[PBEsol ΔSCF on r²SCAN geometries] monoclinic HfO2 (P2_1/c), defect pair of strontium incorporated on the hafnium sublattice and nitrogen incorporated on the oxygen sublattice, charge +3, on the O site with 3 Hf at 2.04 to 2.14 Å, atom: Sr with 8 O at 2.18 to 3.05 Å and 1 N at 2.71 Å, part of the defect (remark: such values missed their lab check, which had only other elements): core-level Sr 3d binding-energy shift (relative to Sr on Hf's site at charge -2) = 2.98 eV
[HSE06 ΔSCF on r²SCAN geometries] hexagonal La2O3 (P-3m1), Si on La's site next to Sr on La's site, charge -2, atom: Sr with 7 O at 2.44 to 3.03 Å, part of the defect (remark: such values missed their lab check, which had only other elements): core-level Sr 3d binding-energy shift (relative to Sr on La's site at charge -1) = 0.31 eV
[PBEsol ΔSCF on r²SCAN geometries] antiferrodistortive TiSrO3, defect pair of the hydrogen interstitial and aluminum incorporated on the titanium sublattice, charge 0, atom: Sr with 1 H at 2.40 Å and 12 O at 2.57 to 3.00 Å, 2.4 Å from the defect (remark: such values missed their lab check, which had only other elements): core-level Sr 3d binding-energy shift (relative to the perfect crystal) = -0.06 eV